DFT results

Q: What does the RPA on the spins' coupling (on r²SCAN+U's orbitals) give for Mn(N2H4)(SO4) (Pccn) (remark: too small to rank the orders)?
A: The E_AFM − E_FM (RPA) is -3 meV per magnetic atom.

Q: What does the RPA on the spins' coupling (on r²SCAN+U's orbitals) give for KBiTc2O6 (Pmn21)?
A: The E_AFM − E_FM (RPA) is -314 meV per magnetic atom.

Task: estimate the the RPA on the spins' coupling (on r²SCAN+U's orbitals) result for Mg5V3O8 (Cmcm).
Answer: E_AFM − E_FM (RPA) -215 meV per magnetic atom

Q: What does the RPA on the spins' coupling (on r²SCAN+U's orbitals) give for SrCrO2 (P4/mmm)?
A: The E_AFM − E_FM (RPA) is -244 meV per magnetic atom.